Calculated properties

| Crystal | Symmetry | System | Method | Remark | Result |
|---|---|---|---|---|---|
| H2MnOCl2 | Pnma | (100) surface, 8.9 Å film | HSE12 | - | ionization energy 7.29 eV |
| BaIn$_{2}$Y (110) | P4/mmm | 11.0-Å-thick slab | DFT-LDA | - | density of states N(E) averaged over approximately E$_{F}$ ± 0.2 eV 0.647 states/eV per atom |
| Cd3HgZn3Te7 | R3m | Mg substituting for Zn (site 1 of 3), 1 in 9 | DFT-LDA | doubtful: it includes the strain energy of another functional's geometry | ΔE$_{sub}$ -1.30 eV |
| AsB$_{3}$In$_{3}$P$_{5}$ | P3m1 | germanium on the indium site (site 2 of 3), 1-in-9 replacement | hybrid DFT (HSE06) | doubtful: it includes the strain energy of another functional's geometry | ΔE$_{sub}$ 0.55 eV |
| Rb2CdO2 | Pbcn | - | DFT (PBEsol) | - | calculated smallest direct gap 1.404 eV |
| PdNi6 | R-3m | - | MEAM (force field) | - | bulk modulus B 188 GPa |
| Bi2Sb6Te9S3 | Pm | - | DFT (PBEsol) | - | mean atomic volume 31.5 A^3/atom |
| Bi$_{4}$LiNb$_{3}$O$_{14}$ | C2/c | neutral bismuth vacancy (7-fold site), supercell of 44 atoms | DFT (r2SCAN) | - | M$_{tot}$ per cell 1 Bohr magnetons; largest local magnetic moment (spin contribution) 0.202 Bohr magnetons |